Calculated properties

At the SCAN level, monoclinic Ba2InSbP in P21/m shows a calculated band gap of 0.00 eV.
According to r2SCAN, rhombohedral BaTiP2 in R-3m (cell parameters taken from BaHfP2) has a mean distance to the nearest neighbour of 2.790 Å and a mean distance from the Ti site to its 6 nearest neighbours of 2.639 Å.
At the optPBE-vdW level, orthorhombic ordered CrTa0.5Nb0.5C2 in Cmmm shows a net magnetic moment of 0.53 μB/atom.
At the LDA level, rhombohedral RbCuF6 in R-3m shows a calculated band gap of 0.51 eV.
At the r2SCAN level, tetragonal HfCuSi2 in P4/nmm shows an elastic constant C33 of 201.4 GPa, an elastic constant C44 of 121.5 GPa, a Poisson's ratio (Hill average) of 0.223, a longitudinal speed of sound in a polycrystal of 5.749 km/s, a transverse speed of sound in a polycrystal of 3.432 km/s and an elastic Debye temperature of 458.0 K.
According to HSE06, Nb2CSb MAX phase has a calculated band gap of 0.00 eV.
According to HSE06, tetragonal Ru4CoAu4 in I4/mmm has a net magnetic moment of 0.91 μB/atom.
According to PBEsol, Mn3SnGe2 in P6/mmm has a bulk modulus of 143 GPa.